Task: estimate the r2SCAN result for S-for-Al substitution at the Σ9 (221)[1-10] STGB of CsCl-type RuAl (ground-state solute position, one solute per 0.80 nm² of boundary).
Answer: closest S-Ru separation at the solute atom 2.20 angstrom, closest S-Al separation at the solute atom 2.82 angstrom, S solute charge from Bader analysis -0.74 e and volume of the Voronoi polyhedron around the S solute 12.0 Å³

Task: estimate the DLPNO-CCSD(T)/CBS//B3LYP-D4 plus ωB97M-V/SMD solvation result for the reaction HCl + In(OH)2(OGa(OH)2(H2O))(H2O) → Ga(OH)3(H2O) + InCl(OH)2(H2O) in water (purely implicit solvation in pure water, undissociated molecules at 1 M) (remark: checked against only a few measurements).
Answer: Gibbs free energy change for the reaction at 25 °C -58.1 kJ/mol

Q: What does r²SCAN on r²SCAN+rVV10 geometries give for a surface Rh atom (bonded to 9 Rh, and to N of the adsorbate; 0.3 Å above the adsorbate-free surface's top heavy atom; one of 4 alike) beside reacted Ta(NMe2)5 (split into C8H24N4Ta (on Rh) and C2H6N (on Rh)) on bare Rh(111) surface (coverage = 1.01/nm2) (remark: other products may be lower)?
A: The Bader atomic charge q(Rh) in the electronic ground state is 0.01 e, the Rh Bader charge (core-hole state, incl. hole charge) is -0.09 e and the range of initial-state Rh 3d5/2 core-level shifts among like atoms (max − min) is 0.12 eV.

Task: estimate the r2SCAN result for an In atom (bonded to 6 O; 3.93 Å from the defect) at an O vacancy (charge 0; the missing O was bonded to 1 In, 1 Ga and 2 Zn; nearest metals Ga at 1.5 Å, In at 1.9 Å, Zn at 2.2 Å, Zn at 2.5 Å and In at 3.5 Å) in amorphous InGaZnO4 (cooled at 270 K/ps) (remark: such values missed their lab check, which had only other elements; a learned potential made the glass).
Answer: nuclear quadrupole interaction constant C_Q(¹¹⁵In) 147 MHz and EFG asymmetry parameter η 0.25

Q: What does r²SCAN+rVV10 give for the reaction [C4H9S]* + Hf(NEtMe)4 → NEtMe* + [C4H9S]Hf(NEtMe)3 (Hf(NEtMe)4 = tetrakis(ethylmethylamido)hafnium) at a full inhibitor layer of butanethiol (bound by BuSH + OH* → C4H9S* + H2O; 3.3 per nm²), less one molecule per cell, on a-HfO2 (6.7 OH/nm²) (lateral cell area: 1.19 nm²) (remark: not checked against measurements; one patch of a glass that a learned potential made; the separated products may be too high)?
A: The ΔE_rxn (separated reactants → separated products) is 1.35 eV.

Q: What does r²SCAN on r²SCAN+rVV10 geometries give for an Al atom (bonded to 3 C, and to N of the surface) of intact adsorbed AlMe3 on bare TiN(100) surface (coverage = 0.86/nm2)?
A: The Bader atomic charge q(Al) in the electronic ground state is 2.31 e, the Al Bader charge (core-hole state, incl. hole charge) is 2.37 e and the adsorbate's uptake of Bader electrons in response to core ionisation (overstates the charge transfer) is 0.47.

Q: What does HSE06-D3(BJ)//r²SCAN+rVV10 give for the reaction AsH3(g) → AsH2* + H* (dissociative adsorption) at the two atoms of one dimer (bare Ge and bare Ge) on clean Ge(001)-2x1 (2.56 nm² slab cell) (remark: not checked against measurements)?
A: The E_ads before reaction (negative = bound) is -0.97 eV and the reaction energy ΔE, separated reactants → product is -1.83 eV.

Q: What does RPBE give for H_i diffusion in α-titanium (path: the lowest for long-range travel)?
A: The activation energy for migration is 0.46 eV.

Q: What does optB86b-vdW on r²SCAN geometries give for W_Mo in molybdenum disilicide [I4/mmm] (remark: not checked against measurements; may not be converged with the cell's size)?
A: The solution energy of W relative to bulk W and bulk Mo is 0.44 eV.

Q: What does r²SCAN+rVV10 give for the reaction O-H* + RuCpEt(CO)2 → O-Ru(C5H5)(CO)2* + C2H6 (RuCpEt(CO)2 = dicarbonyl(cyclopentadienyl)(ethyl)ruthenium) on SiOCH, modeled as methylated amorphous SiO2 with 2.8 Si-CH3 and 1.4 OH per nm² (lateral cell area: 1.45 nm²) (remark: this method missed its lab check on barriers; a lower path may exist; one patch of a glass that a learned potential made; the slab may have a lower form)?
A: The activation energy from the adsorbed state is 1.60 eV and the apparent barrier (transition state vs. separated reactants) is 0.84 eV.

Task: estimate the r²SCAN+rVV10 result for Mg-substituted perovskite SrTiO3 (1 Mg on Sr sites per 8 formula units) (stress-free, space group Amm2) (remark: not checked against measurements).
Answer: average Sr bond length 2.701 angstrom, minimum bond length around Sr 2.466 angstrom, effective coordination number (ECoN) of Sr 10.6, max. Sr displacement from ideal site 0.19 angstrom, average Mg bond length 2.096 angstrom and minimum bond length around Mg 2.090 angstrom

Q: What does RPBE give for the O atom occupying a grain-boundary interstice in hcp Ru, asymmetric 64° boundary, (8 -9 1 12)/(3 2 -5 -18) (MLFF-screened site, rank 99 out of 159 counting from the most stable, areal solute concentration 0.8 atoms/nm²) (remark: not checked against measurements)?
A: The solute segregation energy with respect to the most stable solute site in bulk Ru (negative for attraction) is -0.63 eV.

Q: What does LAK + Boltzmann transport with a constant mean free path give for RuAl6 [Cmcm] (r2SCAN structure, axes b < a < c) (remark: the same calculation in r2SCAN missed its lab check; a component's sign depends on the scattering that is assumed; so anisotropic that a polycrystal's value can lie far from the mean)?
A: The ordinary Hall coefficient R0 at 295 K in a weak field parallel to a (negative for electron-like carriers) is -1.14 ×10⁻¹⁰ m³/C, the ordinary Hall coefficient for B ∥ b and ωcτ ≪ 1 at 295 K (RH < 0 for electrons) is -3.78 ×10⁻¹⁰ m³/C, the initial slope dρ_H/dB of the ordinary Hall resistivity at 295 K for B ∥ c (negative if electron-like) is 12.9 ×10⁻¹⁰ m³/C and the directionally averaged low-field Hall coefficient R0 at T = 295 K is 2.65 ×10⁻¹⁰ m³/C.

Task: estimate the r²SCAN with semicore states result for an O atom (bonded to 1 In and 2 Ga at 1.89 to 2.13 Å) in amorphous In-Ga-Zn oxide (In:Ga:Zn = 3:1:2) (defect-free, quenched sample 2) (remark: such values missed their lab check; a learned potential made the glass).
Answer: C_Q (e²qQ/h) of ¹⁷O 4.24 MHz

Q: What does PBEsol on HSE06 geometries give for N_O in bixbyite indium oxide [Ia-3] (charge +3, spin 1, about C1 symmetry, nucleus: In with 5 O at 2.09 to 2.19 Å, 3.43 Å from the atom with the most spin)?
A: The ¹¹⁵In nuclear quadrupole coupling constant is 293 MHz and the net spin within the atom's Voronoi cell is 0.008 electrons.

Task: estimate the optB88-vdW//rev-vdW-DF2 result for CHC* dissociation to C2* + H* on the NiAl(110) surface exposing both Al and Ni (remark: the same calculation in rev-vdW-DF2 missed its lab check).
Answer: intrinsic activation energy of the surface step, from the adsorbed reactant 1.30 eV

Q: What does rev-vdW-DF2 give for interstitial Pt inside the layer in free-standing monolayer 2H-MoS2 (remark: the same atoms are lower as another defect; not checked against measurements)?
A: The E^f[D^0] with fcc Pt as the Pt reservoir is 7.21 eV.

Task: estimate the rev-vdW-DF2 result for a parallel bilayer of WS2 midway between AbA BcB and AbA CaC stacking (at +2% biaxial strain, sites lettered from the bottom, anions in capitals) (remark: not checked against measurements; sensitive to the choice of valence shells).
Answer: relative stacking energy (AbA BcB set to zero) 16.56 meV per unit cell and van der Waals gap (distance between facing atomic planes) 3.141 angstrom

Q: What does rev-vdW-DF2//r²SCAN+rVV10 give for the reaction O-H* + Ru(EtCp)2 → O-Ru(EtCp)* + EtCpH (Ru(EtCp)2 = bis(ethylcyclopentadienyl)ruthenium) at a full inhibitor layer of acetylacetone (enol) (bound by Hacac + OH* → C5H7O2* + H2O; 2.8 per nm²), less one molecule per cell, on wurtzite-type CoO(0001) surface with a bridging OH coverage of 5.7 nm⁻² (model of the native oxide of Co) (lateral cell area: 1.40 nm²) (remark: not checked against measurements; an unconfirmed saddle; other bonds change too; this method nearly closes the oxide's gap)?
A: The apparent barrier (transition state vs. separated reactants) is 2.09 eV, the activation energy from the adsorbed state is 2.79 eV and the shift of the transition-state energy by the inhibitor, inhibited less uninhibited surface, each at its best site is 1.05 eV.

Q: What does ωB97M-V/SMD//B3LYP-D4 give for the fourth transition state in the aqueous cleavage of the Si-O bond of Si(OSiH3)F2-OSiH3 (a cluster model of SiO2) by F⁻ with NH4⁺ (3 further explicit waters, etchant at 1 mol/L, its parts already together, associative path; at this point: Si-O breaks)?
A: The WBI of the Si–O bond to the leaving group is 0.14, the IAO charge on the central Si atom is 1.96 e and the intrinsic atomic orbital (IAO) charge of the departing oxygen is -0.88 e.

Task: estimate the r2SCAN result for a Zn atom (bonded to 4 O; 3.43 Å from the defect) (the higher in coupling of 2 such) at an O vacancy holding two H (charge 0; as two H on metals; the missing O was bonded to 3 In; nearest metals In at 2.0 Å, In at 2.3 Å, In at 2.8 Å, Zn at 3.5 Å and Zn at 3.6 Å) in non-crystalline In-Zn oxide of metal composition In:Zn = 1:5 (remark: such values missed their lab check; a learned potential made the glass).
Answer: ⁶⁷Zn quadrupole coupling constant (C_Q) 33.4 MHz and EFG asymmetry parameter η 0.22

Task: estimate the r²SCAN+rVV10 result for the reaction NH3(g) + CH3* → NH2* + CH4(g) (exchange with a surface group; the molecule's H atom bonds to the surface group's C atom, and the rest of the molecule stays on the surface) at a surface Ga atom on strained H/GaN(0001) (ε∥ = +1.5%, H-covered away from the active site) (θ_H = 0.75 ML, neighbouring Ga site occupied by H, cell area 1.08 nm²) (remark: not checked against measurements).
Answer: activation barrier relative to the adsorbed state 1.50 eV, apparent activation energy (TS relative to the separated reactants) -0.45 eV and Eb,rev referenced to the adsorbed products 0.24 eV

Q: What does harmonic transition-state theory on rev-vdW-DF2 give for the cleavage of one H atom from adsorbed CH3CCHCCH2 to form CH2CCHCCH2* and H* on the Sc/Si termination of ScSi(010) (axes chosen so that c < a < b) (remark: this method missed its lab check on barriers)?
A: The log10(k1/s⁻¹), forward step, T = 200 °C is 2.6, the log10(k1/s⁻¹), forward step, T = 300 °C is 4.4, the log10(k1/s⁻¹), forward step, T = 400 °C is 5.7 and the log10 of the backward rate constant in site⁻¹ s⁻¹ at 300 °C and unit coverages is 3.5.

Q: What does optB88-vdW//rev-vdW-DF2 give for surface decomposition of SiHCl3* to SiHCl2* + Cl* on the Si termination of TiSi2(111) in the C54 phase (remark: the same calculation in rev-vdW-DF2 missed its lab check; an adsorbed state has a lower form, perhaps behind a barrier; a pose with a barely broken bond is lower; a lower path, on which other bonds change too, may exist)?
A: The intrinsic activation energy of the surface step, from the adsorbed reactant is 0.71 eV.